Relaxed structures from a DFT study of the Sb vacancy at the Sb core of the 30° Shockley partial in AlSb (F-43m)

They can include metastable forms and reference structures, such as a clean host or a free molecule. Learned potentials proposed many of the starting structures, and made any amorphous part.

The defect in the dipole's cell (Al288Sb287), relaxed in r2SCAN:
575
Lattice="23.3494 -21.4254 1.0394 22.1577 21.4254 -0.9375 0 0 17.4789" pbc="T T T"
Sb 13.613 10.239 -0.403
Al 16.152 11.123 -0.266
Al 31.304 11.197 -0.324
Sb 18.73 6.677 -0.217
Sb 26.321 6.675 -0.179
Al 21.261 7.558 -0.179
Al 28.834 7.576 -0.236
Sb 21.232 10.233 -0.193
Sb 28.803 10.254 -0.239
Al 23.758 11.121 -0.186
Sb 16.18 13.806 -0.234
Al 18.719 14.691 -0.157
Al 26.285 14.69 -0.183
Al 26.393 4 -0.119
Sb 23.764 13.796 -0.147
Sb 18.79 17.369 -0.06
Sb 26.325 17.36 -0.101
Al 24.005 0.428 0.036
Al 16.472 0.457 0.016
Al 21.331 18.272 -0.033
Al 14.019 -3.138 0.299
Al 29.27 -3.128 0.251
Sb 31.912 -7.581 0.421
Sb 34.462 -3.92 0.416
Al 34.442 -6.627 0.524
Al 11.578 -6.508 0.552
Sb 11.455 -3.781 0.629
Sb 9.128 -7.564 0.651
Al 6.689 -3.179 0.749
Al 37.022 -3.072 0.912
Sb 7.022 -0.53 0.942
Al 4.506 0.415 1.063
Sb 44.894 -0.474 1.188
Al 42.4 0.444 1.247
Sb 4.683 3.09 1.324
Sb 37.198 -0.411 1.376
Al 7.283 3.861 1.457
Sb 7.28 6.576 1.527
Al 37.581 4.089 1.619
Sb 37.619 6.753 1.662
Al 9.8 7.514 1.701
Sb 12.374 3.074 1.821
Sb 35.076 3.258 1.813
Al 32.589 7.641 1.806
Sb 32.564 10.305 1.832
Al 12.342 11.155 1.759
Al 14.956 3.969 1.943
Sb 14.895 6.654 1.862
Sb 30.099 6.688 1.939
Sb 17.423 10.228 1.932
Al 30.165 4.009 2.005
Sb 22.531 6.668 2.013
Al 17.438 7.546 1.954
Al 25.053 7.56 2.005
Sb 25.022 10.236 1.995
Al 19.958 11.117 1.989
Al 27.541 11.138 1.954
Sb 19.977 13.797 2.03
Sb 27.534 13.813 1.995
Al 22.508 14.689 2.047
Sb 32.745 -0.46 2.118
Sb 20.075 3.109 2.06
Sb 27.66 3.105 2.068
Al 22.601 3.993 2.076
Sb 22.572 17.367 2.141
Al 25.106 18.263 2.114
Sb 17.684 -0.452 2.243
Sb 25.306 -0.469 2.215
Al 20.207 0.438 2.219
Al 27.817 0.43 2.179
Al 12.963 0.526 2.231
Sb 20.411 -18.301 2.399
Al 22.938 -17.405 2.363
Sb 23.003 -14.728 2.447
Al 22.992 -6.699 2.445
Sb 22.927 -4.024 2.368
Al 17.839 -3.126 2.383
Al 25.451 -3.142 2.376
Al 17.976 -13.801 2.508
Al 25.536 -13.845 2.461
Sb 25.555 -11.165 2.485
Sb 17.976 -11.13 2.533
Al 20.496 -10.253 2.484
Al 28.093 -10.293 2.536
Sb 20.469 -7.579 2.461
Sb 28.079 -7.61 2.5
Al 15.391 -6.677 2.538
Sb 15.326 -4.004 2.469
Sb 30.565 -4.025 2.477
Al 33.089 -3.086 2.532
Al 30.607 -6.705 2.58
Al 35.056 0.717 2.623
Sb 33.169 -11.208 2.689
Al 12.907 -10.194 2.656
Sb 35.713 -7.57 2.74
Sb 12.86 -7.507 2.671
Al 10.143 -2.571 2.848
Al 7.889 -6.699 2.861
Al 38.261 -6.71 2.979
Sb 7.875 -4.034 2.954
Sb 38.322 -4.028 3.073
Al 8.607 -0.13 3.144
Al 40.885 -3.15 3.17
Sb 3.163 -0.483 3.203
Al 0.654 0.439 3.284
Sb 41.151 -0.479 3.409
Al 38.654 0.399 3.516
Sb 8.607 2.752 3.583
Sb 38.807 3.101 3.752
Sb 11.076 6.584 3.917
Al 36.358 7.65 3.853
Al 11.042 3.876 3.979
Al 33.873 4.187 4.005
Sb 33.83 6.828 3.996
Al 13.604 7.53 4.029
Sb 13.61 10.229 3.968
Al 31.308 11.157 4.042
Al 28.836 7.573 4.129
Sb 28.798 10.245 4.128
Al 16.147 11.124 4.106
Sb 16.171 13.811 4.138
Sb 16.247 3.101 4.173
Sb 31.431 3.106 4.176
Al 18.787 3.989 4.226
Al 26.39 3.994 4.246
Sb 18.72 6.664 4.155
Sb 26.323 6.669 4.187
Al 21.252 7.548 4.191
Sb 21.226 10.225 4.176
Al 23.752 11.114 4.184
Sb 23.757 13.789 4.225
Al 18.712 14.692 4.216
Al 26.277 14.682 4.199
Al 31.526 0.408 4.326
Sb 23.878 3.1 4.269
Sb 18.776 17.372 4.319
Sb 26.302 17.351 4.299
Al 21.317 18.274 4.336
Sb 21.518 -0.461 4.392
Sb 29.027 -0.47 4.406
Al 16.375 0.436 4.405
Al 24.029 0.427 4.383
Sb 24.198 -18.307 4.536
Al 26.749 -17.429 4.544
Al 21.645 -3.134 4.537
Sb 13.814 -0.491 4.548
Al 19.153 -17.402 4.597
Sb 26.804 -14.746 4.64
Al 21.741 -13.833 4.636
Sb 24.263 -7.594 4.638
Al 19.196 -6.692 4.64
Sb 19.129 -4.019 4.562
Sb 26.734 -4.04 4.582
Al 29.258 -3.134 4.626
Sb 19.219 -14.722 4.675
Al 29.353 -13.882 4.713
Sb 21.756 -11.154 4.665
Sb 29.372 -11.188 4.731
Al 24.283 -10.272 4.664
Al 16.711 -10.241 4.723
Sb 16.679 -7.572 4.702
Al 26.794 -6.718 4.668
Al 14.028 -3.169 4.657
Sb 14.191 -11.109 4.805
Al 31.904 -10.277 4.847
Sb 31.916 -7.578 4.789
Sb 11.475 -3.882 4.845
Sb 34.48 -3.918 4.78
Al 11.582 -6.595 4.856
Al 34.448 -6.627 4.889
Sb 9.121 -7.603 5.024
Al 6.655 -3.179 5.187
Al 35.109 0.718 5.239
Al 37.061 -3.105 5.26
Sb 6.971 -0.518 5.297
Al 4.464 0.426 5.379
Sb 44.859 -0.468 5.549
Al 42.351 0.444 5.637
Sb 37.424 -0.477 5.722
Sb 4.677 3.095 5.68
Al 7.277 3.871 5.706
Sb 7.276 6.586 5.841
Al 37.604 4.092 5.947
Sb 37.625 6.755 6.013
Sb 35.117 3.235 6.135
Al 9.796 7.518 6.062
Al 12.341 11.156 6.127
Sb 12.406 3.04 6.224
Sb 14.901 6.653 6.24
Al 32.582 7.637 6.21
Sb 32.564 10.295 6.217
Al 14.945 3.97 6.334
Al 30.153 4.007 6.342
Sb 30.092 6.683 6.308
Al 17.438 7.549 6.327
Sb 17.424 10.229 6.299
Al 27.53 11.107 6.327
Sb 20.081 3.105 6.426
Sb 27.65 3.101 6.436
Al 22.604 3.988 6.444
Sb 22.529 6.662 6.381
Al 25.05 7.548 6.372
Sb 25.011 10.221 6.365
Al 19.959 11.115 6.358
Sb 19.976 13.794 6.396
Sb 27.513 13.774 6.372
Al 22.504 14.688 6.417
Sb 32.958 -0.4 6.474
Sb 22.554 17.366 6.512
Al 25.076 18.277 6.494
Sb 17.735 -0.465 6.56
Sb 25.275 -0.475 6.593
Al 20.243 0.435 6.553
Al 27.774 0.427 6.573
Al 22.93 -17.404 6.727
Sb 22.921 -4.027 6.735
Al 17.854 -3.137 6.737
Al 25.444 -3.146 6.745
Sb 20.398 -18.301 6.77
Sb 22.998 -14.726 6.814
Al 25.532 -13.842 6.82
Sb 20.465 -7.58 6.827
Al 22.988 -6.701 6.813
Sb 15.35 -4.037 6.817
Sb 30.588 -4.003 6.842
Al 12.608 0.421 6.809
Al 17.98 -13.8 6.87
Sb 25.554 -11.161 6.851
Sb 17.975 -11.131 6.898
Al 20.495 -10.253 6.85
Al 28.094 -10.286 6.901
Sb 28.086 -7.6 6.868
Al 15.409 -6.708 6.894
Al 30.618 -6.689 6.946
Al 33.119 -3.051 6.888
Al 12.922 -10.252 6.999
Sb 12.893 -7.584 6.978
Sb 33.167 -11.206 7.055
Sb 35.708 -7.568 7.111
Al 7.866 -6.764 7.241
Al 10.374 -3.267 7.219
Sb 7.862 -4.114 7.341
Al 38.253 -6.706 7.358
Sb 38.302 -4.021 7.468
Al 40.86 -3.136 7.548
Sb 3.138 -0.466 7.544
Al 0.641 0.447 7.625
Al 7.995 0.432 7.609
Sb 41.056 -0.455 7.812
Sb 10.369 -0.675 7.893
Al 38.549 0.483 7.966
Sb 8.472 3.068 7.982
Sb 38.782 3.163 8.137
Al 36.364 7.62 8.22
Al 11.056 3.902 8.335
Sb 11.068 6.606 8.288
Sb 13.61 10.238 8.337
Al 33.87 4.056 8.351
Sb 33.855 6.727 8.356
Al 13.602 7.542 8.397
Al 31.295 11.139 8.418
Sb 16.284 3.105 8.539
Sb 31.394 3.128 8.536
Sb 18.733 6.677 8.524
Al 28.828 7.55 8.503
Sb 21.229 10.232 8.547
Sb 28.791 10.221 8.501
Al 16.15 11.122 8.474
Sb 16.176 13.805 8.504
Al 31.604 0.464 8.617
Sb 23.877 3.096 8.64
Al 18.806 4.004 8.595
Al 26.39 3.989 8.618
Sb 26.313 6.662 8.559
Al 21.262 7.557 8.56
Al 23.754 11.117 8.554
Sb 23.752 13.793 8.596
Al 18.713 14.691 8.581
Al 26.272 14.685 8.568
Sb 29.095 -0.461 8.742
Sb 18.775 17.37 8.678
Sb 26.299 17.358 8.659
Al 21.31 18.276 8.705
Sb 14.107 -0.501 8.84
Sb 21.503 -0.464 8.764
Al 16.562 0.445 8.764
Al 24.011 0.422 8.761
Sb 24.193 -18.301 8.898
Al 26.741 -17.413 8.904
Sb 19.13 -4.024 8.93
Sb 26.737 -4.032 8.95
Al 21.644 -3.136 8.906
Al 19.148 -17.391 8.97
Sb 19.212 -14.712 9.048
Sb 26.799 -14.735 9.001
Al 21.736 -13.827 9.005
Sb 21.752 -11.148 9.035
Al 24.281 -10.268 9.031
Sb 24.262 -7.589 9.007
Al 19.194 -6.698 9.011
Al 26.795 -6.712 9.036
Al 14.125 -3.182 9.031
Al 29.266 -3.13 8.989
Al 29.355 -13.896 9.061
Sb 29.372 -11.198 9.09
Al 16.708 -10.258 9.094
Sb 16.68 -7.588 9.074
Sb 14.19 -11.138 9.175
Al 31.901 -10.275 9.213
Sb 31.911 -7.576 9.158
Al 11.681 -6.862 9.243
Sb 34.463 -3.917 9.155
Al 34.442 -6.624 9.26
Sb 11.696 -4.239 9.269
Sb 9.134 -7.636 9.396
Al 6.649 -3.152 9.536
Al 37.023 -3.068 9.649
Sb 6.719 -0.469 9.752
Al 4.267 0.464 9.805
Sb 44.875 -0.468 9.898
Al 42.384 0.449 9.971
Sb 37.205 -0.406 10.115
Sb 4.618 3.124 10.069
Al 7.195 3.971 10.162
Sb 7.249 6.657 10.246
Al 37.579 4.1 10.362
Sb 37.611 6.768 10.41
Al 9.794 7.535 10.438
Al 32.588 7.614 10.548
Al 12.342 11.164 10.496
Sb 12.45 3.061 10.562
Sb 35.076 3.26 10.555
Sb 14.916 6.675 10.602
Sb 32.571 10.269 10.573
Al 14.974 3.997 10.685
Al 30.161 3.996 10.746
Sb 30.095 6.671 10.68
Al 17.45 7.563 10.694
Al 25.054 7.553 10.744
Sb 17.429 10.241 10.671
Sb 25.016 10.226 10.735
Al 19.962 11.124 10.729
Al 27.534 11.113 10.693
Sb 27.525 13.783 10.732
Sb 20.092 3.11 10.798
Sb 27.655 3.097 10.809
Al 22.61 3.994 10.814
Sb 22.534 6.668 10.752
Sb 19.971 13.802 10.769
Al 22.498 14.691 10.788
Sb 10.445 -0.683 10.86
Sb 32.746 -0.457 10.859
Al 27.809 0.423 10.919
Sb 22.543 17.367 10.883
Al 25.065 18.273 10.859
Sb 17.788 -0.462 10.972
Sb 25.296 -0.473 10.954
Al 12.842 0.433 10.981
Al 20.275 0.44 10.951
Sb 20.402 -18.297 11.133
Al 22.927 -17.396 11.091
Sb 22.918 -4.024 11.109
Al 17.887 -3.136 11.122
Al 25.445 -3.146 11.116
Sb 22.998 -14.72 11.18
Al 25.531 -13.837 11.188
Sb 25.551 -11.159 11.219
Al 20.491 -10.252 11.225
Sb 20.46 -7.577 11.204
Sb 28.076 -7.609 11.235
Al 22.986 -6.7 11.186
Sb 15.393 -4.046 11.212
Sb 30.563 -4.023 11.216
Al 17.972 -13.799 11.251
Sb 17.969 -11.128 11.28
Al 28.091 -10.293 11.265
Al 15.428 -6.718 11.275
Al 30.606 -6.703 11.318
Al 33.089 -3.084 11.271
Sb 33.166 -11.192 11.426
Al 12.946 -10.314 11.405
Sb 12.943 -7.669 11.423
Al 10.418 -3.305 11.415
Al 35.06 0.719 11.364
Sb 35.713 -7.562 11.478
Al 7.879 -6.747 11.595
Al 38.261 -6.705 11.718
Sb 7.886 -4.087 11.674
Sb 38.32 -4.023 11.813
Al 40.881 -3.144 11.912
Al 8.168 0.387 11.895
Sb 3.025 -0.47 11.964
Al 0.551 0.454 12.033
Sb 41.16 -0.474 12.152
Al 38.66 0.404 12.258
Sb 8.517 3.039 12.331
Sb 38.806 3.108 12.495
Sb 11.08 6.607 12.646
Al 36.36 7.651 12.624
Al 11.086 3.902 12.678
Sb 33.83 6.825 12.746
Sb 13.613 10.245 12.705
Al 33.873 4.185 12.751
Al 13.61 7.55 12.759
Al 16.151 11.134 12.845
Al 31.309 11.137 12.776
Sb 16.284 3.114 12.9
Sb 31.43 3.105 12.92
Sb 18.736 6.679 12.892
Sb 26.321 6.665 12.928
Al 21.264 7.559 12.93
Al 28.835 7.563 12.87
Sb 21.233 10.234 12.915
Sb 28.798 10.233 12.867
Al 23.758 11.121 12.923
Sb 16.172 13.819 12.878
Al 26.28 14.69 12.927
Sb 23.878 3.099 13.012
Al 18.807 4.005 12.962
Al 26.39 3.99 12.988
Sb 23.76 13.796 12.96
Al 18.712 14.697 12.958
Sb 26.321 17.363 13.008
Sb 29.021 -0.47 13.148
Al 16.51 0.449 13.122
Al 24.036 0.426 13.134
Al 31.523 0.407 13.069
Sb 18.77 17.376 13.062
Al 21.308 18.279 13.085
Sb 14.039 -0.474 13.201
Sb 21.528 -0.46 13.154
Sb 24.162 -18.296 13.277
Al 19.153 -17.398 13.34
Al 26.704 -17.396 13.292
Sb 19.132 -4.017 13.328
Sb 26.73 -4.043 13.324
Al 21.649 -3.133 13.289
Sb 19.218 -14.718 13.419
Sb 26.786 -14.72 13.381
Al 21.741 -13.83 13.378
Sb 21.753 -11.151 13.407
Al 24.283 -10.272 13.406
Sb 24.259 -7.594 13.38
Al 19.196 -6.691 13.395
Al 26.793 -6.723 13.41
Al 14.109 -3.151 13.378
Al 29.255 -3.135 13.367
Al 29.333 -13.854 13.46
Sb 29.366 -11.168 13.472
Al 16.709 -10.241 13.479
Sb 16.678 -7.571 13.472
Sb 31.916 -7.571 13.528
Sb 34.48 -3.915 13.52
Sb 14.191 -11.11 13.61
Al 31.903 -10.268 13.587
Al 11.668 -6.767 13.599
Al 34.449 -6.622 13.629
Sb 11.651 -4.122 13.609
Sb 9.146 -7.631 13.749
Al 6.674 -3.141 13.884
Al 37.062 -3.103 14.002
Sb 6.786 -0.462 14.037
Al 35.114 0.717 13.981
Al 4.318 0.455 14.129
Sb 44.847 -0.465 14.332
Al 42.342 0.443 14.399
Sb 4.629 3.118 14.421
Sb 37.431 -0.475 14.464
Al 7.21 3.951 14.503
Sb 7.257 6.642 14.604
Al 37.606 4.092 14.699
Sb 37.628 6.756 14.776
Al 9.798 7.527 14.798
Sb 10.298 -0.605 14.893
Sb 12.45 3.068 14.916
Sb 35.119 3.234 14.879
Al 12.342 11.161 14.867
Al 14.967 4.001 15.044
Sb 14.916 6.679 14.967
Al 32.584 7.65 14.957
Sb 17.433 10.243 15.038
Sb 32.564 10.31 14.967
Al 30.154 4.013 15.085
Sb 22.534 6.668 15.122
Sb 30.094 6.691 15.052
Al 17.45 7.565 15.06
Al 25.055 7.555 15.112
Sb 25.019 10.229 15.103
Al 19.966 11.124 15.097
Al 27.537 11.12 15.061
Sb 19.983 13.802 15.136
Sb 27.528 13.789 15.095
Sb 32.96 -0.399 15.213
Sb 20.086 3.111 15.169
Sb 27.651 3.104 15.18
Al 22.608 3.994 15.187
Al 22.512 14.694 15.155
Sb 22.571 17.371 15.245
Al 25.099 18.278 15.216
Sb 17.747 -0.453 15.336
Sb 25.274 -0.473 15.346
Al 12.656 0.416 15.298
Al 20.252 0.441 15.322
Al 27.774 0.429 15.319
Sb 20.394 -18.3 15.516
Al 22.923 -17.4 15.481
Sb 22.922 -4.026 15.486
Al 17.847 -3.126 15.503
Al 25.446 -3.146 15.49
Sb 22.998 -14.723 15.56
Al 17.981 -13.797 15.618
Al 25.532 -13.838 15.576
Sb 25.556 -11.159 15.597
Al 20.496 -10.252 15.598
Sb 20.465 -7.578 15.58
Sb 28.087 -7.602 15.613
Al 22.989 -6.701 15.56
Sb 15.334 -4.008 15.599
Sb 30.588 -4.003 15.582
Al 33.119 -3.051 15.629
Sb 17.976 -11.126 15.652
Al 28.096 -10.289 15.655
Al 15.394 -6.679 15.655
Al 30.618 -6.689 15.689
Sb 33.169 -11.198 15.795
Al 12.911 -10.197 15.806
Sb 12.868 -7.515 15.849
Al 10.378 -3.094 15.751
Sb 35.709 -7.564 15.852
Al 7.881 -6.736 15.941
Sb 7.908 -4.088 16.013
Al 38.255 -6.704 16.101
Sb 38.303 -4.02 16.211
Al 8.235 0.378 16.201
Al 40.863 -3.137 16.295
Sb 3.165 -0.47 16.35
Al 0.663 0.442 16.409
Sb 41.058 -0.459 16.571
Al 38.552 0.476 16.713
Sb 8.496 3.033 16.69
Sb 38.788 3.152 16.88
Al 11.049 3.905 16.998
Sb 11.076 6.607 17.019
Al 36.36 7.64 16.977
Al 33.871 4.064 17.092
Sb 33.855 6.737 17.1
Al 13.607 7.543 17.125
Sb 16.268 3.117 17.266
Sb 31.396 3.133 17.277
Al 18.799 4.004 17.333
Al 31.608 0.468 17.357
Sb 23.879 3.102 17.384
Sb 13.961 -0.473 17.504
Sb 21.493 -0.459 17.533
Sb 29.1 -0.459 17.483
Sb 24.198 -18.303 17.648
Al 19.151 -17.395 17.718
Al 26.747 -17.418 17.67
Sb 24.268 -7.591 17.75
Sb 19.123 -4.015 17.69
Sb 26.743 -4.032 17.692
Al 21.64 -3.132 17.656
Sb 19.218 -14.716 17.791
Sb 26.803 -14.74 17.758
Al 29.361 -13.904 17.846
Al 21.741 -13.829 17.752
Sb 21.759 -11.151 17.778
Al 24.286 -10.269 17.778
Al 16.704 -10.239 17.843
Sb 16.668 -7.566 17.83
Al 19.188 -6.69 17.761
Al 26.799 -6.711 17.779
Sb 29.375 -11.204 17.851
Sb 14.183 -11.11 17.953
Al 31.903 -10.28 17.959
